First-principles data

Cu-Ta-Al compound Cu2TaAl [C2/m]
functional: r²SCAN
ΔE_f: -0.14 eV per atom

niobium vanadium sulfide NbVS3 [P321]
functional: r2SCAN+rVV10
atomic volume: 17.1 Å^3/atom

nickel ruthenium chloride NiRuCl6 [R3]
functional: r2SCAN+U+rVV10
ΔE_f: -0.83 eV per atom

YIn2N3 [Pmn21]
functional: r²SCAN
atomic volume: 15.4 Å^3/atom

strontium rhenium oxide Sr2ReO4 [I4/mmm]
functional: HSE06
calculated smallest valence-to-conduction band separation at the same k-point: 2.79 eV
density ρ: 7.20 g/cc
E_compound − E_competing phases: -3 meV per atom

Ag2BiIO6 [C2/m], (0 0 1) slab
functional: r2SCAN+rVV10
surface formation energy: 0.87 J/m2

Ni12Ga7GeAs4 [P1], (0 2 -1) slab, no spin
functional: r²SCAN
surface formation energy: 1.41 J/m2

Ag12PdAu3Te6Cl2 [R32]
functional: r2SCAN+rVV10
density ρ: 8.76 g/cc
cohesive energy E_c: 3.08 eV per atom
density of states at the Fermi energy: 0.146 per eV per atom

MnPo [P4/nmm]
functional: r²SCAN
ΔE_f: -0.39 eV per atom

Ca-Ru compound Ca3Ru [Cmcm]
functional: r²SCAN
net magnetization: 0.00 μ_B/atom

barium nickel palladium oxide Ba2NiPdO4 [P21/m]
functional: r²SCAN
calculated bandgap: 1.47 eV

tin molybdenum nitride SnMoN [P321]
functional: r2SCAN+rVV10
net magnetization: 0.00 μ_B/atom

Cu11O8(AsO4)2 [P-1]
functional: r2SCANh
maximum local moment m_max: 0.75 μ_B
saturation magnetization: 0.04 T
lowest energy among non-FM spin configurations, referenced to FM: -24 meV per magnetic atom

zirconium cobalt germanide ZrCo3Ge3 [Pnma]
functional: r²SCAN
maximum local moment m_max: 1.11 μ_B
saturation magnetization: 0.00 T
magnitude of the spin polarization at the Fermi level: 0.00 %
lowest energy among non-FM spin configurations, referenced to FM: -31 meV per magnetic atom

dehydrated dioptase (CuSiO3)
functional: r2SCAN+U+rVV10
G-modulus: 34 GPa
E-modulus: 91 GPa

NdYSc2O6 [P42/nmc]
functional: r²SCAN
atomic volume: 12.7 Å^3/atom

AlHf2O3 [P-1]
functional: r²SCAN
density ρ: 9.12 g/cc
E_compound − E_competing phases: 75 meV per atom
cohesive energy E_c: 7.04 eV per atom
density of states at the Fermi energy: 0.10 per eV per atom

strontium cobalt iron nitride Sr4CoFeN4 [P21/m]
functional: r²SCAN
density ρ: 4.55 g/cc
E_compound − E_competing phases: 18 meV per atom
cohesive energy E_c: 4.30 eV per atom
density of states at the Fermi energy: 0.07 per eV per atom

Sr-W compound SrW3 [P-3m1]
functional: r²SCAN
ΔE_f: 0.05 eV per atom

CsCN [R3m]
functional: AFQMC on cohesion (against r2SCAN)
AFQMC correction to the cohesive energy: 0.09 eV per atom

lutetium magnesium zirconium nitride Lu2MgZrN4 [I4/mmm]
functional: r²SCAN
net magnetization: 0.00 μ_B/atom

ruthenium aluminum antimonide Ru3AlSb4 [Pmn21]
functional: r2SCAN+rVV10
net magnetization: 0.00 μ_B/atom

palladium sulfide Pd4S [P-421c]
functional: r²SCAN
net magnetization: 0.00 μ_B/atom

manganese cobalt aluminum silicide Mn2Co4AlSi [P4/mmm]
functional: r²SCAN
atomic volume: 11.1 Å^3/atom

palladium titanium oxide Pd2TiO6 [P42/mnm]
functional: r2SCANh
calculated bandgap: 1.20 eV

FeO3 [C2/m]
functional: r2SCAN+U
max. AM spin splitting: 0.78 eV
average AM spin splitting: 0.125 eV
E(lowest non-altermagnetic order) − E(lowest altermagnetic order): 29.8 meV per magnetic atom

yttrium aluminum boride YAlB4 [P4/mmm]
functional: r²SCAN
atomic volume: 10.8 Å^3/atom

hafnium tantalum nitride HfTaN3 [Pnma], (1 0 0) slab
functional: r²SCAN
surface formation energy: 1.77 J/m2

Co-Rh-Pt compound Co3Rh4Pt [P4/mmm], double counting: fixed, bands: r2scan, kelvin: 600
functional: r2SCAN+DMFT at 600 K with a fixed double counting
share of the density of states projected onto magnetic ions at the poorer gap edge in dynamical mean-field theory (0 if there is no gap or a wide band sets it): 0.00 %

AlVSeS3 [C2/m]
functional: r2SCAN+rVV10
ΔE_f: -0.95 eV per atom

Ba4Lu2O4(O2)3 [C2/m]
functional: r²SCAN
density ρ: 6.84 g/cc
cohesive energy E_c: 5.41 eV per atom

cobalt palladium silicide CoPd11Si6 [Amm2], double counting: fixed, bands: pbesol, kelvin: 600
functional: PBEsol+DMFT at 600 K with a fixed double counting, paramagnetic
DMFT spectral gap in the paramagnetic state: 0.0 eV
DFT+DMFT mass enhancement factor: 1.81
γ per formula unit (DMFT): 31.0 mJ/(mol K²)
largest persistent on-site moment along one axis in the paramagnetic DMFT solution: 0.78 μ_B
maximum instantaneous local moment along a single axis (DMFT): 1.52 μ_B